Simulation summary

Ca₆HfO₈ (Fm3̄m, No. 225); hybrid DFT (HSE06); formation energy: -3.15 eV atom⁻¹